DFT results

cubic CaMg₂La [Fm3̄m, no. 225], neutral vacant Mg site, 32-atom cell | r2SCAN+SOC | average DOS within approximately ±0.4 eV of the Fermi level: 0.851 states/eV per atom
Ir3Sn4, (10-11) film, about 7 Å thick | BEEF-vdW (remark: doubtful) | average DOS within approximately ±0.2 eV of the Fermi level: 0.462 states/eV per atom
Cs3K2NaP3H3 [R3] | DFT (PBEsol) (remark: doubtful) | mean electronic dielectric constant ε∞: 4.737 | n∞ (orientational average): 2.176
(110) tetragonal Fe₂Co surface [I4/mmm, no. 139], 9.9 Å film | HSE12s (remark: doubtful: the cells may be in different spin or electronic states, so their differences needn't come from the stated change) | total magnetic moment per atom: 2.71 μB per atom
trigonal CsAgSnCl₆ [P312, no. 149] | AM05 | calculated energy of the lowest unoccupied state relative to the highest occupied state: 2.041 eV
tetragonal Ti₅Mn₄Co [P4/mmm, no. 123] | SevenNet-l3i5 (machine-learned potential) | E_form: -0.42 eV atom⁻¹
ZrAu2Al2 [P4/nmm], (100) surface, 6.1 Å film | DFT (PBEsol) | surface energy per unit area: 1.53 J m⁻²
(110) Heusler Co₂MnGa surface [Fm3̄m, no. 225], 4.0 Å film | rSCAN | total magnetic moment per atom: 1.65 μB per atom
Ga5N2P2Sb [Cm], neutral Ga-on-N antisite (1-fold site), 30-atom cell | DFT (PBEsol) (remark: doubtful: a label or description may not fit the structure that was computed) | average DOS within approximately ±0.4 eV of the Fermi level: 0.172 states/eV per atom
(112̄0) trigonal CsNaPH surface [P3m1, no. 156], 5.1 Å film | HISS | calculated VBM–CBM gap: 1.16 eV
(110) tetragonal Fe₄Pt₅ surface [I4/mmm, no. 139], 22.7 Å film | DFT (PBEsol) | total magnetic moment per atom: 1.46 μB per atom
CdSnZnO3 [P21/m], (010) surface, 8.8 Å film | TM | electron affinity: 4.18 eV
ecandrewsite (ZnTiO₃), Re dopant on a Ti site, 1 in 8 | DFT (PBEsol) (remark: doubtful: differences from other cells or methods may come from unequal k-meshes, smearings or other settings) | largest single-site spin moment (m_max): 1.389 μB
monoclinic Ac₂ZnMnO₆ [C2/m, no. 12], neutral Mn-on-Ac antisite, 30-atom cell | r2SCAN meta-GGA | average nearest-neighbor outward relaxation at the defect site: -0.036 angstrom | largest displacement magnitude among host-lattice atoms: 0.374 angstrom
NbW4Mo [Amm2] | DFT (PBEsol) | average DOS within approximately ±0.2 eV of the Fermi level: 0.430 states/eV per atom | VRH shear modulus G: 135.9 GPa | E_VRH: 352.9 GPa | Hill-averaged Poisson ratio: 0.298 | longitudinal sound velocity vl (polycrystalline): 5.418 km s⁻¹ | transverse elastic wave velocity in the polycrystal: 2.904 km s⁻¹
NiAs-type AlP, Pt dopant on an Al site, 1 in 18 | r2SCAN meta-GGA | a: 3.590 angstrom | c-axis lattice parameter: 5.710 angstrom | average distance from the dopant site to its 6 nearest neighbors: 2.488 angstrom | relative change in volume per atom: -0.004 %